| formula | symmetry | system | theory | remark | formation energy [eV atom⁻¹] | observed |
|---|---|---|---|---|---|---|
| CoCu | Pm-3m | - | DFT-PBEsol | - | 0.27 | - |
| Chevrel-phase Mo6TlSe8 | - | - | DFT-PBE | doubtful: it includes the strain energy of another functional's geometry | -0.52 | - |
| 4H-SiC | P63mc | - | DFT (r2SCAN) | - | -0.36 | formation enthalpy -66.6 kJ/mol (4H) |
| In2NSb | P-4m2 | - | PET-MAD-S 1.6 (machine-learned potential) | - | 0.10 | - |
| TaW2Mo | C2/c | - | PET-OMat-S (machine-learned potential) | - | -0.08 | - |
| PtNi3 | R-3m | spins ferromagnetic | DFT (LDA) | doubtful: it includes the strain energy of another functional's geometry | 0.07 | - |
| InGaS2 | P-6m2 | - | DFT (LDA) | doubtful: it includes the strain energy of another functional's geometry | -0.64 | - |
| Zr2Rh4AlSb | R-3m | - | DFT-PBE | doubtful: it includes the strain energy of another functional's geometry | -0.82 | - |
| SiGe5P8 | Pm | - | DFT-PBE | - | 0.22 | - |
| Fe3N | P6_322 | - | SevenNet-l3i5 (machine-learned potential) | - | -0.17 | - |
| Hf4Sn2SiGeO16 | P-4m2 | - | DFT-PBE | doubtful: it includes the strain energy of another functional's geometry | -2.53 | - |
| Ta2NiS5 | - | 2D sheet | DFT-PBEsol | - | -0.99 | - |